Calculated properties

When the Rh$_{Co}$ defect (site 2 of 3) in Co$_5$Ir$_2$ [R$\bar{3}$m] (20% Rh) is calculated with vdW-DF-cx, the mean density of states in a window of roughly ±0.4 eV centred on E$_F$ is 1.400 states/eV per atom, the spin polarisation of the electronic states near the Fermi level is -16.96 %, the total magnetic moment per cell is 6.695 μ_B and the largest local magnetic moment (spin contribution) is 1.585 μ_B.
We ran HISS on Zr$_3$C$_2$O(010) surface [C2/m] (9.8 Å film) and found that its theoretical bandgap is 0.0 eV.
When In$_2$RhMg(001) surface [Cmcm] (12.6 Å film) is calculated with HSEsol (remark: doubtful: it includes the strain energy of another functional's geometry), the surface energy is 1.2 J m⁻².
We ran r²SCAN on ordered Cs$_{0.25}$Rb$_{0.75}$AuO [Imm2] and found that its elastic Debye temperature θ$_D$ is 150.2 K.
When Mo$_4$WNb$_2$(100) surface [Fmm2] (4.7 Å film) is calculated with r²SCAN, the surface energy is 3.3 J m⁻².
We ran r2SCAN+rVV10 on an ultrathin sheet of TaVCSe$_2$ [P3m1] (1 layer) (remark: doubtful: it includes the strain energy of another functional's geometry) and found that its heat of formation is -0.8 eV/atom.
We ran vdW-DF on Ir$_2$Hf$_2$La(100) surface [I4/mmm] (8.9 Å film) and found that its mean density of states in a window of roughly ±0.2 eV centred on E$_F$ is 1.201 states/eV per atom.
When Ge substituting for Ga in defect stannite ZnGa2Se4 [I-42m] (1 in 10) is calculated with r²SCAN, the substitution energy E$_{sub}$ is 2.0 eV.
We ran WC on the neutral V$_{O}$ defect in Au$_2$BaO$_2$ [I4$_1$/amd] (30-atom cell) and found that its theoretical max. energy gap near E$_F$ is 1.606 eV and its theoretical gap between the highest occupied and lowest unoccupied levels is 1.606 eV.
When Cd substituting for Pb in PbO2 [Pnma] (25% Cd) is calculated with OFR2, the mean density of states in a window of roughly ±0.4 eV centred on E$_F$ is 0.840 states/eV per atom.
When CdLa$_3$Mg$_2$ [Amm2] is calculated with r²SCAN, the heat of formation is -0.1 eV/atom.
When the (11-20) surface of CoPtNi3 [R3m] (3.9 Å film) is calculated with PBEsol, the E$_{vac}$ − E$_F$ is 4.8 eV.
When Zn$_3$ZrSc [Cmcm] is calculated with PET-OMat-S (machine-learned potential), the min. optical phonon freq. at Γ (imag. as negative) is 54.91 cm^-1.
When ordered Ga$_{0.5}$Al$_{0.5}$As$_{0.5}$Sb$_{0.5}$(010) surface [Pmm2] (14.6 Å film) is calculated with HSE06, the ⟨d$_{NN}$⟩ is 2.527 angstrom, the slab thickness d between the centres of the outermost atoms is 13.35 angstrom and the separation of the closest pair of atoms is 2.425 angstrom.
We ran r²SCAN on the Cd$_{In}$ defect (site 1 of 3) in In$_3$NAsSb [Imm2] (1 in 15) and found that its mean density of states in a window of roughly ±0.4 eV centred on E$_F$ is 0.134 states/eV per atom.
We ran PBEsol on Ga$_6$PSb$_2$As$_3$ [P1] and found that its formation energy referenced to the C2 phases of Ga$_6$PAs$_5$ and Ga$_6$PSb$_5$ is 13.96 meV/atom.
We ran PBEsol on Au$_5$YLa$_4$(110) surface [P4/mmm] (10.4 Å film) and found that its E$_{vac}$ − E$_F$ is 3.0 eV.
When AlCrTi$_4$N$_2$(11$\bar{2}$0) surface [P$\bar{6}$m2] (4.4 Å film) is calculated with PBEsol, the surface energy is 2.4 J m⁻².
We ran mBEEF on Sb substituting for Te in CuHg2GaTe4 [I-42m] (1 in 16) (remark: doubtful: it includes the strain energy of another functional's geometry) and found that its substitution energy E$_{sub}$ is 0.8 eV.
We ran PBEsol on BiZr$_2$O$_2$(101) surface [I4/mmm] (10.6 Å film) and found that its surface energy is 1.3 J m⁻².
When Zn$_2$CdTe$_3$(100) surface [Cmc2$_1$] (19.7 Å film) is calculated with LDA, the CBM depth below vacuum is 4.2 eV.
When Pt substituting for Pd (5-fold site) in MgPd4Sn2 [R-3m] (1 in 16) is calculated with r²SCAN, the substitution energy E$_{sub}$ is 0.0 eV.
We ran HSE06 on ordered Pb$_5$MgTe$_{1.5}$Se$_3$S$_{1.5}$ [I4/mmm] and found that its heat of formation is -0.6 eV/atom.
We ran HISS on the (11-20) surface of FrYO2 [P63/mmc] (7.1 Å film) and found that its theoretical bandgap is 3.4 eV.